{"formula": "clean α-Al₂O₃(0001) surface", "case": "C atom (bonded to 2 H, and to O and Al of the surface) of intact adsorbed CH2, coverage 0.73 per nm²", "xc": "r²SCAN+rVV10", "bond length C-H [Å]": 1.09, "bond length C-O (to the surface) [Å]": 1.55, "bond length C-Al (to the surface) [Å]": 1.92, "height above the adsorbate-free surface's top heavy atom [Å]": 1.4}
{"formula": "α-cristobalite SiO₂(101) bearing 4.9 Si-H bonds per nm²", "case": "C atom (in C5H9O2; bonded to H, O and 2 C) of reacted acetylacetone (enol) (turned into C5H9O2 (with H from the slab, on Si)), coverage 0.61 per nm²", "xc": "r²SCAN+rVV10", "remark": "other products may be lower", "bond length C-H [Å]": 1.10, "bond length C-O [Å]": 1.46, "shortest bond length C-C [Å]": 1.50, "longest bond length C-C [Å]": 1.52, "height above the adsorbate-free surface's top heavy atom [Å]": 2.1}
{"formula": "ruthenium (0001) bearing a complete H adlayer in the fcc positions", "case": "C atom (in a molecule with no bond to the surface; bonded to 3 H and C; one of 2 alike) of intact adsorbed AlMe2(OiPr), coverage 0.99 per nm²", "xc": "r²SCAN+rVV10", "remark": "at best metastable, as a reacted form is lower", "bond length C-H [Å]": 1.09, "bond length C-C [Å]": 1.52, "height above the adsorbate-free surface's top heavy atom [Å]": 4.0}
{"formula": "bare TiO₂ anatase (101) surface", "case": "C atom (bonded to 3 H and Si; one of 3 alike) of intact adsorbed SiHMe3, coverage 0.86 per nm²", "xc": "r²SCAN+rVV10", "bond length C-H [Å]": 1.09, "bond length C-Si [Å]": 1.86, "height above the adsorbate-free surface's top heavy atom [Å]": 3.4}
{"formula": "clean Cu(111)", "case": "C atom (in a molecule with no bond to the surface; bonded to 2 H, C and Si) of intact adsorbed Si(nPr)Cl3, coverage 1.14 per nm²", "xc": "r²SCAN+rVV10", "remark": "at best metastable, as a reacted form is lower", "bond length C-H [Å]": 1.10, "bond length C-C [Å]": 1.53, "bond length C-Si [Å]": 1.84, "height above the adsorbate-free surface's top heavy atom [Å]": 3.4}
{"formula": "clean (110)-oriented InAs surface", "case": "C atom (in C6H14N; bonded to 3 H and C; one of 4 alike) of the adsorbed product of the step SiH3(NiPr2) → SiH3* + NiPr2*, coverage 0.64 per nm²", "xc": "r²SCAN+rVV10", "remark": "the product may have lower forms", "bond length C-H [Å]": 1.09, "bond length C-C [Å]": 1.53, "height above the adsorbate-free surface's top heavy atom [Å]": 3.0}
{"formula": "amorphous Si3N4 with 4.3 F and 4.3 NH per nm²", "case": "C atom (bonded to 3 H and N; one of 2 alike) of intact adsorbed HNMe2, coverage 0.86 per nm²", "xc": "r²SCAN+rVV10", "remark": "one small patch, and a learned potential made the glass; the surface is metastable, as it has a lower form", "bond length C-H [Å]": 1.09, "bond length C-N [Å]": 1.48, "height above the adsorbate-free surface's top heavy atom [Å]": 1.3}
{"formula": "clean m-ZrO₂(-111)", "case": "C atom (bonded to 2 H and 2 C) of intact adsorbed EtCOOH, coverage 0.75 per nm²", "xc": "r²SCAN+rVV10", "remark": "at best metastable, as a reacted form is lower; a bond of the surface opens", "bond length C-H [Å]": 1.09, "shortest bond length C-C [Å]": 1.51, "longest bond length C-C [Å]": 1.52, "height above the adsorbate-free surface's top heavy atom [Å]": 2.4}
{"formula": "hydroxyl-terminated bixbyite In₂O₃(111) with 3.4 bridging OH groups per square nanometer", "case": "C atom (in CHO2; bonded to H and 2 O) of reacted HCOOH (split into CHO2 (on In) and H (on O)), coverage 0.56 per nm²", "xc": "r²SCAN+rVV10", "remark": "other products may be lower", "bond length C-H [Å]": 1.10, "shortest bond length C-O [Å]": 1.25, "longest bond length C-O [Å]": 1.27, "height above the adsorbate-free surface's top heavy atom [Å]": 1.0}
{"formula": "hydroxylated w-ZnO(0001) with a bridging OH coverage of 5.6 nm⁻²", "case": "C atom (in C6H16NSi; bonded to H, N and 2 C; one of 2 alike) of reacted SiH3(NiPr2) (split into C6H16NSi (on O) and H (on Zn)), coverage 0.92 per nm²", "xc": "r²SCAN+rVV10", "remark": "the slab has an unscreened polarization field; other products may be lower", "bond length C-H [Å]": 1.10, "bond length C-N [Å]": 1.48, "bond length C-C [Å]": 1.53, "height above the adsorbate-free surface's top heavy atom [Å]": 3.0}
{"formula": "clean Rh(111)", "case": "C atom (in CH3; bonded to 3 H, and to Rh of the surface) of the adsorbed product of the step SiMe3* → SiMe2* + Me* (earlier: SiMe3(NMe2) dissociates at its bond to NMe2), coverage 1.01 per nm²", "xc": "r²SCAN+rVV10", "remark": "the product may have lower forms", "bond length C-H [Å]": 1.09, "bond length C-Rh (to the surface) [Å]": 2.07, "height above the adsorbate-free surface's top heavy atom [Å]": 2.2}
{"formula": "bare Pd(111)", "case": "C atom (bonded to H and 2 C, and to Pd of the surface; one of 5 alike) of intact adsorbed aniline, coverage 0.95 per nm²", "xc": "r²SCAN+rVV10", "bond length C-H [Å]": 1.09, "shortest bond length C-C [Å]": 1.43, "longest bond length C-C [Å]": 1.45, "bond length C-Pd (to the surface) [Å]": 2.18, "height above the adsorbate-free surface's top heavy atom [Å]": 2.1}